Simulation summary

## cubic gallium antimonide, Ge_Sb, net charge -1 e
PBEsol results
remark: the host's gap nearly or wholly closes in this functional
Ge self-force constant (same in all directions): 9.9 eV/Å²

## gas-phase reaction Al(hfac)(CH3)2 → Al(CF2C(O)CHC(CF3)O)(CH3) + CH3F, hfac: hexafluoroacetylacetonate
ωB97M-V//PBE0-D3(BJ) results
remark: not checked against measurements
molar reaction enthalpy at 298 K: 143.6 kJ mol⁻¹

## otherwise H-terminated Si(001)-(2×1), reaction SiHCl3(g) → SiHCl2* + Cl* (dissociative adsorption; SiHCl2 goes to the Sn atom and Cl to the Si atom) at the two atoms of one dimer (bare Si and bare Sn), 2.36 nm² supercell
HSE06-D3(BJ)//r2SCAN+rVV10 with a ωB97M-V cluster correction results
remark: not checked against measurements
E_ads of the unreacted molecule (negative = bound): -0.54 eV
product energy referenced to the separated reactants: -2.03 eV

## interfacial fluorine interstitial in coincidence-matched CoSi₂(111)/Ru(0001) with the CoSi₂ slab terminated by Si, most favourable solute site, one atom per 0.86 nm² of interface, 7:13 surface-cell matching, twisted by 5.2°, Ru lattice strained 2% and 2%
r2SCAN results
remark: an idealized interface, with no sites tried inside the Ru
minimum F-Si distance from the solute: 1.73 Å
minimum F-Co distance from the solute: 1.93 Å
Q_Bader(F solute): -0.95 e
Voronoi cell volume of the F solute: 12.7 Å3

## product complex for the gas-phase ligand-exchange reaction MoOF₄ + AlH₃ → MoH(O)F₃ + AlH₂F, 2S+1 = 1
ωB97X-V results
scissile Mo–F bond distance: 3.94 Å
Mayer bond order of the Mo–F bond broken in the reaction: 0.00
scissile Al–H bond distance: 2.75 Å
Mayer bond order of the Al–H bond broken in the reaction: 0.00
Mo-H bond distance (bond that forms during the reaction): 1.67 Å
Mo-H Mayer bond order (bond formed by the reaction): 0.92

## HCl on Al/Ir-terminated IrAl(110)
rev-vdW-DF2 results
r(Cl–H) within the adsorbate: 1.34 Å

## gaseous Ga2(tBu-dad)2H2, from the crystal with space group P21/c, 2 formula units per primitive cell, an ordered model of a disordered crystal
rev-vdW-DF2 results
dipole moment μ: 0.00 D
average Ga-N bond distance: 1.997 Å

## bare tungsten(110), reaction Hf(NEtMe)4 → Hf(NEtMe)3* + NEtMe* (Hf(NEtMe)4 = tetrakis(ethylmethylamido)hafnium) at a full inhibitor layer of acetic acid (bound by AcOH → C2H3O2* + ½ H2; 7.4 per nm²), less one molecule per cell,, 1.48 nm² supercell, gas pressure 10 Pa
transition-state theory on optB88-vdW//r2SCAN+rVV10 results
remark: not checked against measurements; from a constrained structure, not a true saddle; the final products' energy is unknown; the inhibitors move aside, over an unknown barrier; with estimated vibrations
log10(r_net / s⁻¹) per site at 150 °C, competing reactions neglected: -59.6
log10(r_net / s⁻¹) per site at 250 °C, competing reactions neglected: -49.6
log10(r_net / s⁻¹) per site at 350 °C, competing reactions neglected: -42.7